Calculated properties

Within r2SCAN+U, TiInO3 (space group P6_3/mmc) is found to have a ρ of 5.81 g/cm3, an energy relative to the most stable decomposition products of 174 meV per atom and a total density of states (TDOS) at EF of 0.40 per eV per atom.
Within r2SCAN+rVV10, Ga3LuO6 (space group C2/c) is found to have a ρ of 7.06 g/cm3, an energy relative to the most stable decomposition products of 37 meV per atom and an E_coh of 5.66 eV atom⁻¹.
Mn5Cr2Ti10C2 (space group I4/mmm) was studied in r2SCAN, where its ρ equals 5.68 g/cm3, its energy relative to the most stable decomposition products equals 38 meV per atom, its E_coh equals 4.75 eV atom⁻¹ and its total density of states (TDOS) at EF equals 0.79 per eV per atom.
Ta2ON2 (space group Cmc21) was studied in r2SCAN, where its ρ equals 11.81 g/cm3, its energy relative to the most stable decomposition products equals 24 meV per atom and its E_coh equals 7.49 eV atom⁻¹.
NiSi3 (space group R-3m) was studied in r2SCAN, where its ρ equals 3.98 g/cm3, its energy relative to the most stable decomposition products equals 11 meV per atom, its E_coh equals 4.92 eV atom⁻¹ and its total density of states (TDOS) at EF equals 0.19 per eV per atom.
SiB4 (space group Cmc21) was studied in r2SCAN+rVV10, where its ρ equals 2.52 g/cm3 and its E_coh equals 5.88 eV atom⁻¹. As measured, SiB4 (R-3m) has a density of 2400 kg/m³.
Bi2HgAu2Cs2 (space group C2/m) was studied in r2SCAN, where its ρ equals 6.53 g/cm3, its energy relative to the most stable decomposition products equals 45 meV per atom and its E_coh equals 2.23 eV atom⁻¹.
CsRbPa2Te6 (space group Fm-3m) was studied in r2SCAN, where its ρ equals 5.74 g/cm3, its energy relative to the most stable decomposition products equals 14 meV per atom and its E_coh equals 3.93 eV atom⁻¹.
TaZr2Co2N5 (space group C2/m) was studied in r2SCAN, where its ρ equals 8.24 g/cm3, its energy relative to the most stable decomposition products equals 104 meV per atom and its E_coh equals 6.35 eV atom⁻¹.
Within r2SCAN, Ga9W (space group P4/nmm) is found to have a ρ of 7.17 g/cm3, an energy relative to the most stable decomposition products of 92 meV per atom, an E_coh of 3.30 eV atom⁻¹ and a total density of states (TDOS) at EF of 0.23 per eV per atom.
Within r2SCAN, Zr2ThBaON4 (space group P4/mmm) is found to have a ρ of 7.36 g/cm3, an energy relative to the most stable decomposition products of 48 meV per atom and an E_coh of 6.65 eV atom⁻¹.
LuTe2 (space group C2/m) was studied in r2SCAN, where its ρ equals 7.35 g/cm3, its energy relative to the most stable decomposition products equals 90 meV per atom and its E_coh equals 4.16 eV atom⁻¹.
Within r2SCAN, Y6CrGe (space group P4/mmm) is found to have a ρ of 4.84 g/cm3, an energy relative to the most stable decomposition products of 162 meV per atom, an E_coh of 4.16 eV atom⁻¹ and a total density of states (TDOS) at EF of 0.62 per eV per atom.
Mo3BN5 (space group P-3) was studied in r2SCAN, where its ρ equals 5.90 g/cm3, its energy relative to the most stable decomposition products equals 106 meV per atom, its E_coh equals 5.86 eV atom⁻¹ and its total density of states (TDOS) at EF equals 0.18 per eV per atom.
Within r2SCAN, NbSn2 (space group P6222) (no spin) is found to have a ρ of 8.12 g/cm3, an E_coh of 4.41 eV atom⁻¹ and a total density of states (TDOS) at EF of 0.703 per eV per atom. Experiment gives NbSn2 (Fddd) a density of 8.08 g/cm³.
Ga2Ni2Cr (space group P-3m1) was studied in r2SCAN, where its ρ equals 7.43 g/cm3, its energy relative to the most stable decomposition products equals 142 meV per atom, its E_coh equals 3.87 eV atom⁻¹ and its total density of states (TDOS) at EF equals 0.42 per eV per atom.
Sc3TmO6 (space group R3) was studied in r2SCAN, where its ρ equals 5.47 g/cm3 and its energy relative to the most stable decomposition products equals 45 meV per atom.
Within r2SCAN+U, Mo2SbO6 (space group P4_2/mnm) is found to have a ρ of 6.40 g/cm3.
NiSrC (space group Cmce) was studied in r2SCAN, where its ρ equals 4.74 g/cm3, its energy relative to the most stable decomposition products equals 55 meV per atom, its E_coh equals 4.79 eV atom⁻¹ and its total density of states (TDOS) at EF equals 0.32 per eV per atom.
Ru3ScGe (space group Pnma) was studied in r2SCAN, where its ρ equals 9.25 g/cm3, its energy relative to the most stable decomposition products equals 54 meV per atom, its E_coh equals 5.81 eV atom⁻¹ and its total density of states (TDOS) at EF equals 0.63 per eV per atom.
Within r2SCAN+rVV10, NbNF2 (space group Pbca) is found to have a ρ of 4.57 g/cm3, an energy relative to the most stable decomposition products of 32 meV per atom and an E_coh of 5.78 eV atom⁻¹.
rhodium diselenide (RhSe2) (space group Pnnm) was studied in r2SCAN+rVV10, where its ρ equals 7.57 g/cm3, its E_coh equals 4.20 eV atom⁻¹ and its total density of states (TDOS) at EF equals 0.794 per eV per atom. In experiments on RhSe2 (pyrite, Pa-3), the density is 8.03 g/cm³ (powder, experimental density).
Within r2SCAN, half-Heusler NiMnAs is found to have a ρ of 7.10 g/cm3, an energy relative to the most stable decomposition products of -11 meV per atom, an E_coh of 4.00 eV atom⁻¹ and a total density of states (TDOS) at EF of 0.29 per eV per atom.
Be2ZnS3 (space group Cmc2_1) was studied in r2SCAN+rVV10, where its ρ equals 3.13 g/cm3, its energy relative to the most stable decomposition products equals 12 meV per atom and its E_coh equals 4.25 eV atom⁻¹.